Calculated properties

ZrTi₂O₆ (C2, #5), +1.5% biaxial strain in the (100) plane, other dimensions held by GGA-PBEsol -> average distance from each atom to its closest neighbor 1.830 Å, smallest first-neighbour distance of zirconium 1.959 Å, maximum first-shell Zr–neighbour separation r_max 1.964 Å
Sn₆O (P-31m, #162) by GFN1-xTB (tight binding) (remark: doubtful: it relaxed to a cell whose proportions differ from the given one's by over 8%) -> polycrystalline shear modulus in the Voigt-Reuss-Hill approximation 26.60 GPa, VRH Young's modulus 76.16 GPa, elastic stiffness constant C11 260.2 GPa, elastic stiffness constant C12 147.7 GPa, elastic stiffness constant C13 149.4 GPa, elastic stiffness constant C33 255.2 GPa
wurtzite aluminum nitride, -1.6% biaxial strain in the (0001) plane by DFT-LDA -> total energy per atom referenced to zero strain 8.587 meV atom⁻¹, mean in-plane normal stress in the tension-positive convention -8.085 GPa
KEuHfWO6 (F-43m) by SevenNet-0 (machine-learned potential) (remark: without LO-TO splitting) -> top zone-centre optical mode 820 1/cm
CoNiSi4 (R-3m) by GGA-PBE -> length of lattice vector a 3.802 Å, c 37.40 Å, ρ_calc 4.893 g/cc, average distance from each atom to its closest neighbor 2.301 Å, smallest first-neighbour distance of cobalt 2.266 Å, maximum first-shell Co–neighbour separation r_max 2.341 Å
In₂GaN₃ (P-3m1, #164), +0.75% biaxial strain in the (10-10) plane by PET-OMAD-S (machine-learned potential) -> atomic volume 11.6 Å3/atom
Zn₂GaAl₃O₈ (Cm, #8), -1% uniaxial strain along [001] by vdW-DF-C09 -> calculated smallest direct gap 2.232 eV
HfSn3O8 (C2/m) by HSE03 -> calculated smallest direct gap 3.119 eV
HfZrSe₂Te₂, two-dimensional crystal by r²SCAN (remark: doubtful: it includes the strain energy of another functional's geometry) -> enthalpy of formation -1.27 eV/atom
HfZrSi₂O₈ (Cmm2, #35), on the lattice of HfZrTi2O8 by DFT-LDA -> calculated smallest direct gap 2.580 eV
Hg4STe3 (P-4m2) by PET-MAD-S 1.6 (machine-learned potential) -> enthalpy of formation -0.20 eV/atom
AlGa₂P₃O₁₂ (C2, #5) by GGA-PBE -> length of lattice vector a 8.717 Å, lattice constant b 5.023 Å, c 11.21 Å, ρ_calc 3.055 g/cc, average distance from each atom to its closest neighbor 1.588 Å, angle between the a and c axes of the conventional cell 90.65 °
C (carbon) (R-3m, #166), +2% biaxial strain in the (0001) plane by DFT-LDA -> lowest optical phonon frequency at Γ (imaginary shown as negative) 16.34 1/cm
CoAl (cobalt aluminide) (P-3m1, #164) by GGA-PBE -> calculated E_g 0.00 eV; vs expt.: CoAl (Pm-3m): band gap = 0 eV (metallic, no gap)
HfMoZrNbO₈ (P2, #3) by DFT-LDA -> net spin moment 0.23 μB per atom
cubic perovskite cesium lead chloride, +1.6% biaxial strain in the (111) plane, other dimensions held by GGA-PBE -> total energy per atom referenced to zero strain 3.559 meV atom⁻¹, mean in-plane normal stress in the tension-positive convention 0.914 GPa
rock-salt tin selenide (Fm-3m, #225) by r²SCAN+rVV10 -> enthalpy of formation -0.45 eV/atom; vs expt.: SnSe (SOL-B): formation enthalpy = -22.6 kcal/mol (298 K)
LiCdAuSn (F-43m, #216) by GGA-PBEsol -> enthalpy of formation -0.29 eV/atom
zinc-blende indium nitride, -4.5% biaxial strain in the (001) plane by PET-OMAD-S+D3(BJ) (machine-learned potential) -> total energy per atom referenced to zero strain 28.22 meV atom⁻¹, mean in-plane normal stress in the tension-positive convention -6.912 GPa
AlB₂N₃ (Cm, #8), -1% uniaxial strain along [001] by GGA-PBE -> maximum first-shell B–neighbour separation r_max 1.490 Å, average lateral strain 0.343 %
PdSi (palladium monosilicide) (Pnma, #62), on the lattice of NiSi by GGA-PBE -> density of states within about 0.4 eV of the Fermi energy 0.213 states/eV per atom
W₂MoO₉ (Cmmm, #65) by PET-MAD-S 1.6 (machine-learned potential) -> polycrystalline shear modulus in the Voigt-Reuss-Hill approximation 111.0 GPa, VRH Young's modulus 272.7 GPa
YGa₄N₅ (R-3m, #166) by PET-MAD-S 1.6 (machine-learned potential) (remark: without LO-TO splitting) -> top zone-centre optical mode 687 1/cm
PbSb2Te4 (R-3m) by rev-vdW-DF2 -> atomic volume 33.2 Å3/atom